First-principles data

aqueous Si-O scission with H3PO4 as the etching species (Si(OSiH3)(OH)F-OSiH3 cluster for SiO2) (with 3 extra explicit water molecules and 1 M etchant, via an associative route) was studied in PBE0-D3(BJ)/SMD//B3LYP-D4 (remark: this method missed its lab check; the change with temperature is unreliable), where its per-bond log10 TST rate (rate in s⁻¹) for 1 M etchant at T = 80 °C equals 3.0 and its per-bond log10 TST rate (rate in s⁻¹) for 1 M etchant at T = 160 °C equals 2.8.
the aqueous cleavage of the Si-Cl bond of Si(OSiH3)(OH)2-Cl (a cluster model of SiO2 with leftover Cl) by water (helped by HF) (with 3 extra explicit water molecules and 1 M etchant, via an associative route) was studied in r2SCAN-D4/SMD//B3LYP-D4 (remark: this method missed its lab check; the change with temperature is unreliable), where its per-bond log10 TST rate (rate in s⁻¹) for 1 M etchant at T = 80 °C equals 5.1.
Within ωB97M-V/C-PCM//B3LYP-D4, the aqueous cleavage of the Si-O bond of Si(CH3)2-O in the ring Si(CH3)2O(SiH2O)2 (a cluster model of a low-k organosilicate) by F⁻ (with 3 extra explicit water molecules and 1 M etchant, via an associative route) (remark: this method missed its lab check; the change with temperature is unreliable) is found to have a per-bond log10 TST rate (rate in s⁻¹) for 1 M etchant at T = 80 °C of 2.0.
the aqueous cleavage of the Hf-O bond of HfF3-OSi(OH)3 (a cluster model of a silicate of Hf) by OH⁻ (3 further explicit waters, etchant at 1 mol/L, hydrolysis) was studied in PBE0-D3(BJ)/SMD//B3LYP-D4 (remark: this method missed its lab check; the change with temperature is unreliable; rough, as its top isn't a saddle; the metal has fewer neighbors than in many solids, so may react far more easily than its film; the metal may hold too few waters; ωB97M-V's barriers on metals are below measured ones; forms with a further bridge, which can be much lower, were left out), where its per-bond log10 TST rate (rate in s⁻¹) for 1 M etchant at T = 80 °C equals 5.8.